{"formula": "MgO", "sg": "Fm-3m", "case": "Ga on Mg's site next to a vacancy of Mg, in its lowest form at each charge", "xc": "r2SCAN meta-GGA", "remark": "not checked against measurements", "lowest principal value of the elastic dipole tensor for q = -1, E_F = E_VBM (positive = expansive) [eV]": -0.8, "P_2 (principal elastic dipole components ordered P_1 ≤ P_2 ≤ P_3, positive = expansive), q = -1, E_F = E_VBM [eV]": 0.8, "largest principal elastic dipole component, q = -1, Fermi level referenced to and set at the VBM (positive sign for lattice dilation) [eV]": 1.0}
{"formula": "BP (F-43m) with Ge on 6.25% of the P sites (2.7×10²¹ cm⁻³)", "case": "periodic array of neutral dopants, at the undoped r2SCAN lattice, no spin-orbit coupling", "xc": "HSE06 on r2SCAN geometries", "remark": "not checked against measurements", "ratio of free-hole concentration to dopant concentration": 1, "calculated undoped band-gap energy E_g0 [eV]": 1.964}
{"formula": "the reaction IrCp(CO)2* → Ir(CO)2* + (Cp)* on Ir(111) precovered with 5.0 O per nm²", "case": "1.61 nm² cell", "xc": "harmonic transition-state theory on optB88-vdW//rev-vdW-DF2", "remark": "the same calculation in rev-vdW-DF2 missed its lab check on clean surfaces' barriers; an adsorbate's ring lies on the surface, and has nearly left its metal; DFT didn't follow the whole path; may be too fast, as any rise to the separated fragments isn't counted", "decadic logarithm of the forward rate coefficient in s⁻¹ at 200 °C": 8.4, "decadic logarithm of the forward rate coefficient in s⁻¹ at 300 °C": 9.2, "decadic logarithm of the forward rate coefficient in s⁻¹ at 400 °C": 9.8}
{"formula": "amorphous indium gallium zinc oxide with an atomic ratio of In:Ga:Zn = 2:3:1", "case": "In atom (bonded to 5 O; to 4 O without the defect; 2.62 Å from the defect) at interstitial H (charge +1; as a hydroxyl; nearest metals Zn at 2.3 Å, Ga at 2.6 Å, In at 2.6 Å, In at 2.7 Å and Ga at 2.9 Å)", "xc": "r2SCAN meta-GGA", "remark": "not checked against measurements; a learned potential made the glass; without the cell's charged background, about 0.2 eV higher per unit of positive charge; with the core hole its sign may differ", "ΔE_B(In 1s, initial state) with respect to the pristine-film In average [eV]": 0.70, "initial-state In 1s core-level binding energy shift relative to the same atom in the defect-free structure [eV]": 0.35}
{"formula": "Si(111) with a monolayer of H (one on each outermost Si atom)", "case": "etch step (*Si)2SiI2 → the surface without it + SiI2(g) (SiI2 leaving; once the site has reacted with 1 HI), 1.15 nm² cell", "xc": "HSE06-D3(BJ)//r2SCAN+rVV10", "remark": "its k-points omit Γ, so the gap may be too wide", "calculated band gap of the thin slab before the reaction step, including surface states [eV]": 1.89, "highest occupied orbital energy of the initial slab on the absolute vacuum scale [eV]": -5.61, "slab LUMO energy vs. vacuum before the reaction step [eV]": -3.72, "calculated E_g (thin slab with surface states, after the step, any gaseous product desorbed) [eV]": 1.08, "highest occupied eigenvalue of the reacted slab, referenced to the vacuum level, with no gas-phase products present [eV]": -5.20, "vacuum-referenced energy of the slab's lowest unoccupied state after reaction and desorption of any volatile product [eV]": -4.11}
{"formula": "organosilicate glass (SiCOH) with one methyl group to each Si (modelled as Si22C22O33H66)", "case": "reaction Si-O + H2S → Si-SH + H-O of one molecule with one Si-O bond, at one 1.63 Å bond picked as typical, with the attacked Si bonded to 3 O and 1 C, and the leaving O to 2 Si at an angle of 133° to the bond", "xc": "r2SCAN on r2SCAN+rVV10 geometries", "remark": "barely checked against measurements; the glass is a bond-switching model; probably about 0.2 eV too low, to judge by coupled cluster on molecules", "TS energy (relative to the isolated molecule and bare glass) [eV]": 2.03, "activation energy E_a from the lowest-energy pre-reaction state at the bond [eV]": 1.75}
{"formula": "a single C adatom on Ru(10-10)", "xc": "DFT (PBEsol)", "remark": "not checked against measurements", "adatom adsorption energy, E_ads = E(slab+atom) − E(slab) − E(atom) [eV]": -7.974}
{"formula": "ZnO with 8.33% cation-site Be doping in the layered-hexagonal (h-BN-type) phase, layers held planar", "case": "clamped to the wurtzite phase's (0001) plane at +2% biaxial strain, one quasi-random Zn44Be4O48 cell", "xc": "DFT (PBEsol)", "remark": "the same calculation in HSE06 missed its lab check", "calculated energy band gap (counting any defect levels) [eV]": 1.14}
{"formula": "SiO₂ (amorphous, surface OH: 4.1 nm⁻²)", "case": "band of the bend of OH bonded to Si (mixed with the motion of the slab's own bonds; the higher in wavenumber of 2 such; one mode per cell) at the reacting site before the step O-H* + SiH2I2 → O-SiH2I* + HI, 1.5 nm² cell", "xc": "DFT (PBEsol)", "remark": "such values missed their lab check in r2SCAN+rVV10; one small patch, and a learned potential made the glass; less sure, as it couples to atoms that were held", "harmonic normal-mode frequency [cm^-1]": 852}
{"formula": "bare wurtzite ZnO(10-10)", "case": "ordered monolayer of the sulfonic acid C6H6O3S (R-SO3H → RSO3* + H*, R = phenyl, H* on a surface anion), 2.39 molecules per nm², 2 per cell", "xc": "r2SCAN+rVV10 on rev-vdW-DF2 geometries", "remark": "not checked against measurements", "energy of reaction per attached molecule starting from the unfunctionalised substrate and the gas (negative if downhill) [eV]": -3.31}
{"formula": "the reaction MoCp2Cl2* → MoCp2Cl* + Cl* on Mo(110) precovered with 11.4 O per nm²", "case": "1.75 nm² cell", "xc": "r2SCAN+rVV10//rev-vdW-DF2", "remark": "the same calculation in rev-vdW-DF2 missed its lab check on clean surfaces' barriers; the layer has a lower arrangement that the search missed; the barrier may be far too high, as the path may not begin at the reactant's lowest pose; the layer rearranges into a higher form than its reference, and a lower one may exist; no saddle was found on the path", "barrier along the proposed path, relative to the adsorbed reactant [eV]": 0.55}
{"formula": "H₂F₃⁻-induced splitting of the Si–N bond of the water-solvated silicon nitride cluster Si(NH₂)₂(OH)-N(SiH₃)₂", "case": "3 further explicit waters, etchant at 1 mol/L, associative path", "xc": "ωB97M-V/C-PCM//B3LYP-D4", "remark": "this method missed its lab check", "ΔG of adduct intermediate IM4 with respect to the separate reactants at 25 °C [kJ/mol]": 15.4, "G_rel of the 5th intermediate (adduct, T = 25 °C, referenced to separated reactants) [kJ/mol]": -4.0, "G(TS6, Si-N breaking) − G(separated reactants) at 25 °C [kJ/mol]": 4.9, "relative Gibbs energy of the post-reaction complex (25 °C, separated reactants as zero) [kJ/mol]": -84.3}
{"formula": "a 2-atom Pt cluster on Rh(111)", "case": "unreacted with the surface", "xc": "r2SCAN+rVV10", "remark": "this method missed its lab check; the slab's magnetism may be an artefact", "energy difference between heaped or upright and flat-lying structures (former minus latter) [eV]": 2.42}
{"formula": "monoclinic HfO₂", "case": "Nb(Hf)-Fᵢ associate, charge -2, spin 1, about C1 symmetry, nucleus: Nb with 7 O at 2.07 to 2.33 Å, part of the defect and with the most spin", "xc": "HSE06 hybrid DFT", "spin density integrated over the atom's Voronoi cell [electrons]": 1.482, "integrated s spin density inside the atomic PAW sphere [electrons]": 0.010, "p-projected spin magnetization within the atom's PAW sphere [electrons]": 0.013, "d-projected spin magnetization within the atom's PAW sphere [electrons]": 1.418}
{"formula": "reaction Ta((CH3)3CN)(N(CH3)2)3(NH2)* → Ta((CH3)3CN)(N(CH3)2)3* + NH2* on N-terminated ε-TaN(10-11)", "xc": "harmonic transition-state theory on RPBE//rev-vdW-DF2", "decadic logarithm of the forward rate coefficient in s⁻¹ at 200 °C": 7.5, "decadic logarithm of the forward rate coefficient in s⁻¹ at 300 °C": 8.2, "decadic logarithm of the forward rate coefficient in s⁻¹ at 400 °C": 8.7, "base-10 logarithm of the per-site reverse rate constant in s⁻¹ at 300 °C and unit coverages": -2.1}
{"formula": "regular Si–Si bond carrying 2 additional H atoms, near the SiO₂/Si-strained Si₀.₇₅Ge₀.₂₅(001) interface", "case": "1.5 Å into the Si0.75Ge0.25 from interface 1", "xc": "r2SCAN meta-GGA", "remark": "one site in one model; one charge is only metastable; includes a wider rearrangement of the stack; its depth differs with its charge; the same calculation in HSE06 missed its lab check", "ε(+1/0) − E_VBM, Si₀.₇₅Ge₀.₂₅ [eV]": -0.46}